Calculated properties

formula & symmetry & system & method & remark & result \\
\hline
Hf$_4$Co$_7$Ge$_6$ & Im$\bar{3}$m & vanadium substituting for cobalt (6-fold site), substituted fraction x = 1/14 & HSE06 & - & ΔE$_{sub}$ -0.5 eV \\
Fe$_5$CoAl$_6$ & Cmmm & - & PET-OMat-S (machine-learned potential) & - & G$_{Hill}$ 85.25 GPa; E$_{Hill}$ 218.7 GPa; ν (Hill average) 0.283; speed of sound (longitudinal, polycrystalline) 6.936 km/s; isotropic aggregate V$_S$ 3.819 km/s; θ$_D$ from elastic constants 556.0 K \\
CaMgF$_4$ & C2/c & (1 1 0) surface, d$_{slab}$ = 9.6 Å & r2SCAN & - & calculated direct gap E$_g$,dir 6.978 eV \\
V$_3$Ru$_2$Fe$_2$ & - & (0001) film, ~12 Å thick, indexed on the ordered crystal's axes, outermost Fe replaced by Co & PBEsol & - & net spin moment 0.1 μ_B/atom \\
PtPd$_3$P & C2/m & (1 1 0) surface, d$_{slab}$ = 10.6 Å & HSE06 & - & calculated VBM–CBM gap 0.0 eV \\
PdSnTe$_4$ & P2/m & neutral tin interstitial (Sn$_\text{i}$), 24-atom simulation cell, with respect to the elemental phases & PET-OMAD-S (machine-learned potential) & - & ΔE$_f$ 1.0 eV \\
Ba$_2$Au$_4$AgSi$_3$ & C222 & - & r2SCAN & - & D(E) averaged from about 0.4 eV below to about 0.4 eV above E$_F$ 0.370 states/eV per atom \\
Sc$_3$ZnGa$_3$Ge$_2$ & P$\bar{6}$2m & (10$\bar{1}$0) surface, d$_{slab}$ = 5.9 Å & r2SCAN & - & calculated VBM–CBM gap 0.0 eV \\
La4Au2Ag3 & P-3m1 & neutral Au-on-La antisite (7-fold site), 36-atom cell & PBEsol & - & D(E) averaged from about 0.4 eV below to about 0.4 eV above E$_F$ 0.765 states/eV per atom \\
Zr6Al2P & P-62m & (10-10) surface, 13.0 Å film & r2SCAN & - & average nearest-neighbour interatomic distance 2.772 angstrom; slab thickness between the outermost nuclei 11.24 angstrom; minimum atomic pair distance r$_{min}$ 2.653 angstrom \\
Mg$_6$MnGa$_2$ & P$\bar{6}$2m & (10$\bar{1}$0) surface, d$_{slab}$ = 13.9 Å & LDA & not the ground state; doubtful: it includes the strain energy of another functional's geometry & E$_{surf}$ 0.9 J m-2 \\
KCu$_2$TaSe$_4$ & Pm & neutral tantalum-on-copper antisite (TaCu) (site 2 of 2), 32-atom simulation cell, with respect to the elemental phases & r2SCAN & - & ΔE$_f$ 1.4 eV \\